First-principles data

We ran DFT-r2SCAN on Au₂GaTe₃ in Cc, #9 and found that its lattice constant a is 7.613 Å, its lattice constant b is 13.26 Å and its lattice constant c is 7.558 Å.
When Sr₂Ag₂Ga in C2/c, #15 is calculated with r2SCAN+rVV10, the density of states within about 0.2 eV of the Fermi level is 0.572 states/eV per atom.
We ran vdW-DF2 on a (0001)-oriented film of NbCo₃ (about 14 Å thick, with Rh for the outermost Co) and found that its density of states within about 0.2 eV of the Fermi level is 1.165 states/eV per atom.
When a (100)-oriented film of YIn₆ (about 10 Å thick) is calculated with DFT-r2SCAN (remark: doubtful), the density of states within about 0.2 eV of the Fermi level is 0.494 states/eV per atom.
When Re substituting for Si in C40 CrSi2 in P6222 (1 in 18) is calculated with DFT-PBEsol, the substitution energy is 3.12 eV.
We ran PET-OMat-S (machine-learned potential) on Sc₃Zn₄Al₂ in C2/m, #12 and found that its formation energy is -0.42 eV/atom.
We ran DFT-PBEsol on Hg₄ZnSe₂Te₃ in R3m, #160 and found that its bulk modulus is 46 GPa.
When a neutral F vacancy in CsClF2 in Pnnm (32-atom cell, from the pure elements) is calculated with DFT-PBEsol, the formation energy is 2.43 eV.
When MnCoSi₂ in C2/m, #12 is calculated with BEEF-vdW, the volume is 10.7 Å³/atom.
We ran DFT-r2SCAN on a neutral calcium-on-gold antisite defect in CaAuZn₂Ge in I4mm, #107 (25-atom cell) and found that its mean outward shift of the defect site's first shell of neighbours is 0.334 Å and its largest shift of a host atom is 0.539 Å.
When a (110)-oriented surface of Ag₄SnSb in P4/mmm, #123 (7.8 Å film) is calculated with DFT-PBEsol, the computed band gap is 0.00 eV.
When a (11-20)-oriented surface of IrCo₃Ni₂ in P3m1, #156 (6.4 Å film) is calculated with HISS, the density of states within about 0.2 eV of the Fermi level is 0.171 states/eV per atom and the spin polarisation near the Fermi level is 23.40 %.